Q: What does hybrid DFT (HSE06) give for Hf4IrRh3As4 (P-43m) (remark: doubtful: it includes the strain energy of another functional's geometry)?
A: The energy of mixing from HfRhAs and HfIrAs in the F-43m structure is -0.601 meV/atom.